Relaxed structures from a DFT study of interstitial Mn at the perfect screw dislocation in Si (Fd-3m)

They can include metastable forms and reference structures, such as a clean host or a free molecule. Learned potentials proposed many of the starting structures, and made any amorphous part.

The defect in the dipole's cell (MnSi576, charge +2, net moment 5 μB), relaxed in r2SCAN:
577
Lattice="20.3435 -18.8596 1.9249 19.8426 18.8596 -1.9245 0 0 15.3992" pbc="T T T"
Si 28.896 9.822 -0.965
Si 13.294 8.96 -0.658
Si 26.662 9.085 -0.746
Si 24.427 5.978 -0.578
Si 13.284 6.605 -0.613
Si 24.416 13.012 -0.577
Si 17.766 5.879 -0.466
Si 19.982 6.69 -0.468
Si 19.978 9.045 -0.493
Si 15.512 9.771 -0.534
Si 22.2 9.848 -0.546
Si 15.512 12.129 -0.487
Si 22.194 12.206 -0.483
Si 17.729 12.936 -0.427
Si 17.787 3.526 -0.344
Si 17.711 15.29 -0.294
Si 19.92 16.108 -0.284
Si 39.06 0.39 0.021
Si 19.852 18.459 -0.037
Si 5.598 0.442 0.081
Si 28.749 0.548 0.224
Si 13.501 -2.812 0.339
Si 26.519 -2.518 0.445
Si 5.488 2.786 0.359
Si 34.529 3.476 0.389
Si 32.309 2.657 0.506
Si 11.318 -3.701 0.632
Si 7.72 3.505 0.611
Si 11.309 -6.018 0.708
Si 7.716 5.878 0.712
Si 30.025 6.683 0.834
Si 30.028 9.04 0.912
Si 29.128 -8.985 1.003
Si 9.057 -6.68 1.036
Si 29.123 -6.586 1.01
Si 9.945 8.989 1.007
Si 27.773 6.026 1.149
Si 9.936 6.63 1.065
Si 27.76 3.71 1.21
Si 12.175 9.749 1.228
Si 25.55 9.856 1.23
Si 31.365 -5.898 1.267
Si 12.204 2.673 1.348
Si 25.548 12.22 1.298
Si 31.286 -3.534 1.401
Si 6.765 -2.663 1.375
Si 25.528 2.937 1.435
Si 14.413 5.841 1.354
Si 16.634 6.646 1.438
Si 23.321 6.723 1.38
Si 16.633 9.002 1.404
Si 23.321 9.078 1.365
Si 18.851 9.81 1.435
Si 14.399 12.912 1.432
Si 4.547 -3.485 1.501
Si 14.424 3.484 1.485
Si 21.102 5.92 1.464
Si 18.845 12.164 1.489
Si 21.061 12.971 1.468
Si 33.538 -2.792 1.609
Si 10.281 -0.55 1.594
Si 18.907 2.746 1.613
Si 21.115 3.566 1.574
Si 21.032 15.324 1.613
Si 25.385 0.624 1.667
Si 33.464 -0.446 1.841
Si 23.275 -0.328 1.817
Si 16.766 -0.428 1.93
Si 12.402 0.35 1.871
Si 2.198 0.418 1.909
Si 18.968 0.396 1.863
Si 35.696 0.365 1.929
Si 6.675 -0.339 2.027
Si 21.144 -3.543 2.122
Si 23.296 -2.686 2.069
Si 19.159 -16.117 2.184
Si 21.371 -15.302 2.203
Si 16.819 -2.78 2.155
Si 21.351 -12.946 2.331
Si 19.074 -6.705 2.32
Si 21.287 -5.891 2.324
Si 14.611 -3.588 2.273
Si 35.657 2.71 2.268
Si 4.362 3.57 2.285
Si 16.884 -12.219 2.369
Si 23.571 -12.145 2.41
Si 16.872 -9.862 2.415
Si 23.572 -9.785 2.438
Si 19.092 -9.059 2.372
Si 14.631 -5.941 2.406
Si 14.66 -13.022 2.458
Si 25.814 -6.621 2.533
Si 10.152 -2.773 2.501
Si 31.169 3.488 2.545
Si 12.419 -9.085 2.614
Si 25.797 -8.985 2.591
Si 12.417 -6.738 2.62
Si 28.838 0.557 2.743
Si 8.814 2.865 2.658
Si 31.159 5.854 2.684
Si 26.599 -2.517 2.894
Si 8.71 0.559 2.93
Si 28.898 9.834 2.892
Si 7.937 -5.864 3.03
Si 28.053 -5.924 3.015
Si 28.921 2.865 3.04
Si 11.067 5.836 3.063
Si 26.669 6.728 3.137
Si 26.667 9.084 3.135
Si 32.531 -6.759 3.171
Si 7.946 -3.496 3.151
Si 11.063 3.473 3.185
Si 13.29 6.625 3.244
Si 13.291 8.985 3.198
Si 24.439 5.967 3.31
Si 15.513 9.778 3.318
Si 22.193 9.845 3.307
Si 24.411 13.003 3.263
Si 26.694 -0.205 3.417
Si 24.44 3.615 3.403
Si 17.756 5.875 3.384
Si 19.974 6.686 3.383
Si 19.973 9.041 3.357
Si 15.513 12.134 3.365
Si 22.189 12.202 3.367
Si 17.728 12.944 3.426
Si 34.738 -3.591 3.486
Si 30.409 -2.8 3.5
Si 3.397 -2.716 3.484
Si 15.559 2.7 3.465
Si 22.233 2.797 3.521
Si 17.773 3.519 3.505
Si 36.944 -2.779 3.57
Si 17.704 15.3 3.563
Si 19.912 16.112 3.573
Si 3.24 -0.377 3.824
Si 20.078 -0.39 3.816
Si 36.879 -0.426 3.798
Si 15.595 0.358 3.809
Si 22.261 0.447 3.753
Si 39.086 0.39 3.842
Si 19.834 18.462 3.838
Si 28.299 -3.713 3.923
Si 24.591 -3.498 3.907
Si 13.372 -0.46 3.918
Si 5.405 0.435 3.899
Si 32.499 0.366 3.889
Si 22.495 -16.093 4.101
Si 18.034 -15.34 4.14
Si 17.927 -3.569 4.103
Si 20.13 -2.742 4.055
Si 17.967 -5.922 4.239
Si 13.485 -2.803 4.192
Si 30.378 -0.534 4.191
Si 5.472 2.792 4.212
Si 18.01 -12.983 4.273
Si 24.688 -12.937 4.336
Si 20.232 -12.176 4.264
Si 20.223 -9.818 4.298
Si 22.449 -9.014 4.342
Si 15.75 -6.725 4.319
Si 22.431 -6.652 4.278
Si 34.529 3.496 4.254
Si 13.546 -12.238 4.429
Si 15.759 -9.081 4.356
Si 24.66 -5.843 4.375
Si 11.255 -3.525 4.448
Si 32.306 2.691 4.392
Si 26.912 -12.167 4.516
Si 13.541 -9.885 4.493
Si 26.927 -9.815 4.535
Si 11.267 -5.898 4.545
Si 7.658 3.676 4.5
Si 7.676 5.993 4.583
Si 30.029 6.654 4.676
Si 30.023 9.018 4.756
Si 29.188 -9.183 4.853
Si 29.231 -6.868 4.859
Si 9.052 -6.663 4.897
Si 9.94 6.611 4.94
Si 9.969 8.951 4.909
Si 27.812 5.89 5.01
Si 31.454 -6.061 5.11
Si 27.848 3.509 5.09
Si 12.187 9.741 5.119
Si 25.534 9.879 5.079
Si 6.77 -2.695 5.196
Si 12.21 2.646 5.229
Si 14.411 5.829 5.206
Si 23.311 6.725 5.239
Si 23.314 9.08 5.219
Si 25.532 12.232 5.152
Si 31.618 -3.74 5.254
Si 4.55 -3.5 5.34
Si 25.616 2.798 5.293
Si 14.429 3.467 5.34
Si 21.094 5.92 5.315
Si 16.631 6.643 5.29
Si 16.631 9.001 5.256
Si 18.851 9.811 5.285
Si 18.848 12.168 5.339
Si 14.415 12.903 5.303
Si 21.066 12.978 5.318
Si 8.686 0.529 5.45
Si 21.108 3.566 5.428
Si 33.739 -2.805 5.471
Mn 26.341 -2.194 5.507
Si 25.679 0.418 5.531
Si 18.898 2.747 5.46
Si 21.041 15.334 5.462
Si 6.568 -0.372 5.733
Si 16.767 -0.431 5.733
Si 23.438 -0.352 5.673
Si 33.683 -0.442 5.719
Si 18.953 0.395 5.692
Si 2.198 0.417 5.809
Si 35.844 0.374 5.785
Si 23.581 -2.7 5.944
Si 12.292 0.321 5.865
Si 19.168 -16.12 6.026
Si 21.38 -15.312 6.048
Si 21.323 -3.544 5.967
Si 16.811 -2.781 6.002
Si 14.604 -3.593 6.12
Si 35.686 2.713 6.111
Si 4.358 3.573 6.141
Si 21.356 -12.956 6.178
Si 16.89 -12.206 6.221
Si 19.106 -9.047 6.223
Si 19.09 -6.69 6.172
Si 14.629 -5.947 6.248
Si 21.317 -5.892 6.18
Si 14.667 -13.008 6.32
Si 23.575 -12.158 6.257
Si 16.882 -9.85 6.267
Si 23.568 -9.802 6.283
Si 12.411 -9.088 6.436
Si 25.798 -9.031 6.424
Si 12.407 -6.731 6.422
Si 25.805 -6.666 6.36
Si 28.299 -3.769 6.425
Si 8.821 2.748 6.369
Si 31.14 3.484 6.432
Si 10.157 -2.884 6.493
Si 31.142 5.855 6.547
Si 28.076 -6.075 6.702
Si 30.395 -0.602 6.702
Si 28.894 9.815 6.734
Si 10.261 -0.58 6.774
Si 7.918 -5.859 6.889
Si 11.052 5.819 6.929
Si 26.661 6.723 6.935
Si 7.911 -3.495 7.03
Si 11.031 3.457 7.022
Si 26.66 9.074 6.953
Si 32.548 -6.767 7.083
Si 30.414 -2.91 7.053
Si 28.931 2.755 7.05
Si 24.451 5.913 7.127
Si 13.287 6.594 7.097
Si 13.302 8.947 7.058
Si 24.413 13.015 7.124
Si 24.465 3.543 7.234
Si 17.761 5.883 7.236
Si 19.977 6.693 7.236
Si 19.974 9.048 7.21
Si 15.516 9.767 7.176
Si 22.194 9.856 7.159
Si 15.521 12.123 7.228
Si 22.189 12.213 7.221
Si 3.414 -2.716 7.328
Si 15.573 2.709 7.323
Si 17.734 12.937 7.282
Si 34.787 -3.604 7.392
Si 22.241 2.77 7.351
Si 17.781 3.529 7.358
Si 17.726 15.29 7.433
Si 19.928 16.112 7.431
Si 36.972 -2.778 7.459
Si 20.073 -0.402 7.632
Si 26.708 -0.405 7.613
Si 32.421 0.325 7.596
Si 15.722 0.367 7.646
Si 22.278 0.417 7.576
Si 13.559 -0.45 7.735
Si 3.371 -0.373 7.683
Si 36.884 -0.427 7.701
Si 39.07 0.394 7.719
Si 19.854 18.463 7.667
Si 5.595 0.443 7.781
Si 17.964 -3.566 7.922
Si 20.193 -2.75 7.874
Si 22.49 -16.089 7.963
Si 18.052 -15.33 7.986
Si 24.687 -3.527 7.981
Si 13.489 -2.81 8.039
Si 28.808 0.53 7.97
Si 18.02 -12.978 8.121
Si 20.238 -12.175 8.11
Si 20.227 -9.82 8.148
Si 22.441 -6.666 8.132
Si 17.968 -5.919 8.086
Si 26.936 -2.763 8.133
Si 5.486 2.787 8.06
Si 34.537 3.476 8.093
Si 24.69 -12.932 8.197
Si 15.757 -9.079 8.206
Si 22.451 -9.023 8.192
Si 15.747 -6.722 8.168
Si 24.67 -5.881 8.228
Si 32.318 2.653 8.216
Si 13.532 -12.227 8.283
Si 13.528 -9.862 8.341
Si 11.309 -3.703 8.331
Si 7.717 3.507 8.313
Si 26.906 -12.139 8.415
Si 26.916 -9.789 8.414
Si 11.306 -6.021 8.408
Si 7.713 5.881 8.418
Si 30.021 6.672 8.535
Si 30.025 9.031 8.611
Si 29.168 -9.112 8.697
Si 29.198 -6.767 8.688
Si 9.055 -6.686 8.736
Si 27.769 6.004 8.848
Si 9.931 6.629 8.793
Si 9.94 8.988 8.751
Si 27.763 3.682 8.912
Si 12.173 9.744 8.94
Si 25.55 9.852 8.925
Si 31.399 -5.939 8.958
Si 25.547 12.216 8.995
Si 31.426 -3.566 9.094
Si 6.759 -2.661 9.076
Si 12.201 2.676 9.06
Si 14.413 5.84 9.064
Si 16.632 6.647 9.143
Si 23.327 6.704 9.063
Si 16.632 9.003 9.114
Si 23.324 9.065 9.053
Si 18.85 9.812 9.14
Si 14.392 12.908 9.143
Si 4.542 -3.482 9.204
Si 25.584 2.769 9.162
Si 14.421 3.484 9.189
Si 21.105 5.908 9.156
Si 18.843 12.166 9.198
Si 21.058 12.977 9.173
Si 33.635 -2.805 9.299
Si 10.277 -0.549 9.293
Si 18.91 2.739 9.304
Si 21.122 3.552 9.267
Si 21.034 15.329 9.326
Si 33.494 -0.459 9.543
Si 23.322 -0.383 9.549
Si 25.495 0.395 9.452
Si 16.769 -0.431 9.621
Si 2.2 0.422 9.612
Si 12.396 0.352 9.575
Si 18.974 0.388 9.554
Si 35.714 0.365 9.63
Si 6.673 -0.336 9.729
Si 21.293 -3.546 9.839
Si 16.828 -2.784 9.831
Si 23.51 -2.72 9.848
Si 19.164 -16.115 9.883
Si 21.374 -15.301 9.903
Si 21.351 -12.947 10.031
Si 19.089 -6.7 10.018
Si 21.31 -5.896 10.027
Si 14.615 -3.591 9.956
Si 35.664 2.709 9.97
Si 4.364 3.579 9.987
Si 16.888 -12.217 10.069
Si 23.569 -12.147 10.109
Si 16.878 -9.859 10.114
Si 23.568 -9.79 10.139
Si 19.101 -9.056 10.071
Si 14.631 -5.944 10.103
Si 14.664 -13.021 10.16
Si 25.795 -6.633 10.222
Si 10.145 -2.773 10.198
Si 12.417 -9.089 10.313
Si 25.788 -8.989 10.287
Si 12.416 -6.741 10.319
Si 28.088 -3.531 10.335
Si 31.161 3.485 10.252
Si 8.813 2.869 10.36
Si 31.156 5.851 10.387
Si 28.034 -5.894 10.488
Si 28.798 0.559 10.496
Si 8.708 0.563 10.63
Si 28.896 9.832 10.589
Si 7.935 -5.865 10.728
Si 7.942 -3.497 10.849
Si 28.911 2.869 10.759
Si 11.06 5.85 10.784
Si 26.665 6.721 10.83
Si 26.666 9.078 10.829
Si 32.526 -6.766 10.885
Si 11.059 3.481 10.899
Si 13.283 8.992 10.911
Si 30.274 -2.789 10.998
Si 24.441 5.939 10.981
Si 13.287 6.63 10.952
Si 15.508 9.781 11.026
Si 22.196 9.843 10.994
Si 24.413 13.002 10.961
Si 24.446 3.583 11.072
Si 17.759 5.87 11.08
Si 19.977 6.681 11.075
Si 19.977 9.037 11.052
Si 15.501 12.138 11.077
Si 22.192 12.2 11.061
Si 17.718 12.945 11.133
Si 34.723 -3.596 11.223
Si 3.398 -2.713 11.191
Si 15.56 2.696 11.161
Si 22.235 2.779 11.208
Si 17.774 3.514 11.196
Si 36.932 -2.782 11.294
Si 26.753 -0.345 11.35
Si 17.688 15.301 11.282
Si 19.902 16.113 11.285
Si 3.242 -0.373 11.527
Si 20.077 -0.399 11.502
Si 36.879 -0.428 11.507
Si 15.593 0.354 11.5
Si 22.261 0.43 11.454
Si 39.086 0.389 11.547
Si 19.832 18.463 11.543
Si 13.371 -0.464 11.614
Si 5.406 0.441 11.601
Si 32.502 0.358 11.577
Si 20.128 -2.752 11.713
Si 22.498 -16.088 11.803
Si 18.038 -15.34 11.841
Si 17.926 -3.573 11.77
Si 30.381 -0.552 11.843
Si 17.97 -5.925 11.933
Si 24.629 -3.492 11.859
Si 13.483 -2.806 11.878
Si 5.475 2.8 11.913
Si 18.011 -12.984 11.974
Si 24.69 -12.927 12.039
Si 20.231 -12.178 11.964
Si 20.222 -9.821 12.001
Si 22.444 -9.017 12.046
Si 15.753 -6.728 12.015
Si 22.436 -6.659 11.984
Si 34.525 3.491 11.953
Si 13.544 -12.24 12.129
Si 15.759 -9.083 12.054
Si 24.656 -5.849 12.089
Si 11.253 -3.526 12.14
Si 26.837 -2.652 12.072
Si 32.302 2.685 12.089
Si 26.912 -12.147 12.218
Si 13.54 -9.887 12.192
Si 26.913 -9.791 12.238
Si 11.265 -5.9 12.242
Si 7.66 3.688 12.2
Si 7.673 6.009 12.281
Si 30.024 6.66 12.375
Si 29.136 -9.034 12.528
Si 29.143 -6.667 12.512
Si 30.022 9.022 12.454
Si 9.051 -6.665 12.594
Si 9.917 6.687 12.633
Si 9.919 9.06 12.595
Si 27.807 5.9 12.71
Si 31.402 -6.025 12.787
Si 27.806 3.527 12.792
Si 12.16 9.779 12.813
Si 25.536 9.878 12.774
Si 25.535 12.23 12.849
Si 31.388 -3.709 12.903
Si 6.775 -2.694 12.896
Si 12.216 2.641 12.927
Si 14.415 5.828 12.905
Si 23.309 6.729 12.908
Si 23.315 9.081 12.902
Si 4.557 -3.501 13.04
Si 25.56 2.839 13.003
Si 14.434 3.465 13.038
Si 21.095 5.92 13.005
Si 16.636 6.639 12.988
Si 16.635 8.998 12.954
Si 18.855 9.807 12.982
Si 18.85 12.164 13.036
Si 14.377 12.92 13
Si 21.069 12.973 13.015
Si 33.579 -2.809 13.143
Si 8.689 0.532 13.149
Si 18.895 2.745 13.15
Si 21.103 3.567 13.11
Si 25.621 0.507 13.235
Si 21.047 15.33 13.159
Si 6.572 -0.371 13.432
Si 16.758 -0.434 13.423
Si 23.413 -0.351 13.378
Si 33.657 -0.448 13.42
Si 18.941 0.394 13.374
Si 2.197 0.419 13.512
Si 35.826 0.364 13.486
Si 23.389 -2.701 13.65
Si 12.297 0.317 13.565
Si 19.169 -16.121 13.729
Si 21.381 -15.311 13.749
Si 21.206 -3.537 13.671
Si 16.798 -2.784 13.673
Si 14.596 -3.597 13.804
Si 35.678 2.705 13.81
Si 4.36 3.579 13.843
Si 21.356 -12.955 13.879
Si 16.886 -12.211 13.921
Si 19.097 -9.053 13.924
Si 19.085 -6.698 13.873
Si 14.628 -5.949 13.943
Si 21.302 -5.888 13.878
Si 14.664 -13.012 14.02
Si 23.574 -12.151 13.96
Si 16.876 -9.855 13.967
Si 23.565 -9.795 13.989
Si 12.41 -9.087 14.134
Si 25.791 -9.011 14.136
Si 12.406 -6.731 14.119
Si 25.781 -6.648 14.069
Si 8.824 2.752 14.063
Si 31.127 3.49 14.125
Si 10.164 -2.883 14.192
Si 31.139 5.859 14.243
Si 27.957 -3.471 14.252
Si 27.986 -5.839 14.371
Si 30.355 -0.574 14.364
Si 10.264 -0.579 14.473
Si 7.921 -5.859 14.587
Si 11.05 5.834 14.599
Si 26.657 6.739 14.635
Si 7.918 -3.495 14.728
Si 30.212 -2.866 14.741
Si 28.91 2.777 14.739
Si 11.033 3.469 14.705
Si 32.499 -6.726 14.773
Si 24.413 3.64 14.906
Si 3.419 -2.717 15.026
Si 15.578 2.706 15.021
Si 22.216 2.799 15.048
Si 34.677 -3.587 15.074
Si 36.899 -2.779 15.153
Si 22.23 0.447 15.245
Si 20.036 -0.389 15.327
Si 26.575 -0.232 15.274
Si 32.385 0.33 15.286
Si 15.727 0.364 15.346
Si 13.565 -0.455 15.434
Si 3.373 -0.374 15.382
Si 36.868 -0.428 15.403
Si 17.891 -3.567 15.621
Si 24.432 -3.507 15.621
Si 20.08 -2.741 15.556
Si 22.492 -16.087 15.664
Si 18.045 -15.336 15.685
Si 18.015 -12.982 15.821
Si 20.233 -12.178 15.81
Si 20.221 -9.823 15.849
Si 22.431 -6.663 15.837
Si 17.955 -5.921 15.783
Si 24.694 -12.924 15.897
Si 15.751 -9.082 15.905
Si 22.441 -9.019 15.896
Si 15.739 -6.726 15.868
Si 24.65 -5.848 15.937
Si 13.529 -12.226 15.981
Si 13.524 -9.863 16.04
Si 26.91 -12.126 16.116
Si 26.915 -9.772 16.111
